r²SCAN+rVV10 gives Ag2HgSnTe3S in Cm (remark: with most of the surface rearranged) an elongation of the equilibrium morphology of 1.04 and a degree of flatness of the equilibrium particle shape of 1.096.
r²SCAN+rVV10 gives Sc11Ge10 in I4/mmm an elongation of the equilibrium morphology of 1, a degree of flatness of the equilibrium particle shape of 1.105, a Wulff area fraction of the main facet family of 21 %, a weighted surface energy γ̄ (Wulff shape) of 1.46 J m⁻², a formation energy E_f of 5 nm NPs of -0.705 eV atom⁻¹ and a sphericity of the Wulff shape of 0.98.
r²SCAN+rVV10 predicts that Ni(C2H3N)2Br2·4H2O in P21/c has an elongation of the equilibrium morphology of 1.48, a degree of flatness of the equilibrium particle shape of 1.02, a Wulff area fraction of the main facet family of 31 %, a weighted surface energy γ̄ (Wulff shape) of 0.21 J m⁻², a formation energy E_f of 5 nm NPs of -0.552 eV atom⁻¹ and a sphericity of the Wulff shape of 0.868.
r²SCAN+rVV10 predicts that La3Ni3Al in Cmcm has an elongation of the equilibrium morphology of 1.12, a degree of flatness of the equilibrium particle shape of 1.029, a Wulff area fraction of the main facet family of 22 %, a weighted surface energy γ̄ (Wulff shape) of 1.16 J m⁻², a formation energy E_f of 5 nm NPs of -0.165 eV atom⁻¹ and a sphericity of the Wulff shape of 0.96.
r²SCAN gives TiNb3C4 in Cmmm an elongation of the equilibrium morphology of 1, a degree of flatness of the equilibrium particle shape of 1.05, a weighted surface energy γ̄ (Wulff shape) of 1.608 J m⁻², a formation energy E_f of 5 nm NPs of -0.580 eV atom⁻¹ and a sphericity of the Wulff shape of 0.81.
r²SCAN predicts that Fe5B2 in Cmmm has an elongation of the equilibrium morphology of 1.05, a degree of flatness of the equilibrium particle shape of 1.01, a Wulff area fraction of the main facet family of 32 %, a weighted surface energy γ̄ (Wulff shape) of 2.70 J m⁻², a formation energy E_f of 5 nm NPs of 0.020 eV atom⁻¹ and a sphericity of the Wulff shape of 0.95.
r²SCAN+rVV10 predicts that Cu2ZnSnTe2Se2 in C2 has an elongation of the equilibrium morphology of 1.037, a degree of flatness of the equilibrium particle shape of 1.11, a weighted surface energy γ̄ (Wulff shape) of 0.52 J m⁻², a formation energy E_f of 5 nm NPs of -0.239 eV atom⁻¹ and a sphericity of the Wulff shape of 0.94.
r²SCAN predicts that La6SnO12 in P-1 has an elongation of the equilibrium morphology of 1.15, a degree of flatness of the equilibrium particle shape of 1.16, a Wulff area fraction of the main facet family of 20 %, a weighted surface energy γ̄ (Wulff shape) of 0.672 J m⁻² and a formation energy E_f of 5 nm NPs of -3.067 eV atom⁻¹.
r²SCAN+rVV10 predicts that Th5PSe4 in I4/mmm has an elongation of the equilibrium morphology of 1, a degree of flatness of the equilibrium particle shape of 1.05, a weighted surface energy γ̄ (Wulff shape) of 0.88 J m⁻², a formation energy E_f of 5 nm NPs of -1.541 eV atom⁻¹ and an area fraction of {001} facets in the Wulff shape of 34.3 %.
r²SCAN gives Sr3Ni2In3 in C2/m an elongation of the equilibrium morphology of 1.17, a degree of flatness of the equilibrium particle shape of 1.22, a Wulff area fraction of the main facet family of 28 %, a weighted surface energy γ̄ (Wulff shape) of 0.71 J m⁻², a formation energy E_f of 5 nm NPs of -0.224 eV atom⁻¹ and a sphericity of the Wulff shape of 0.91.
r²SCAN gives Fe3Co in P4/mmm an elongation of the equilibrium morphology of 1, a degree of flatness of the equilibrium particle shape of 1, a weighted surface energy γ̄ (Wulff shape) of 2.745 J m⁻², a formation energy E_f of 5 nm NPs of 0.115 eV atom⁻¹ and a sphericity of the Wulff shape of 0.98.
r²SCAN predicts that Hf3B3C in Cmcm has an elongation of the equilibrium morphology of 1.05, a degree of flatness of the equilibrium particle shape of 1.023, a weighted surface energy γ̄ (Wulff shape) of 2.45 J m⁻², a formation energy E_f of 5 nm NPs of -0.739 eV atom⁻¹ and a sphericity of the Wulff shape of 0.87.